Ag5F12Sc2 (space group C2/m, #12) was studied in r2SCAN meta-GGA, where its hole mass (at 2° from the normal to the bc plane) equals 2.9 m_e and its hole mass (across that direction) equals 38 m_e.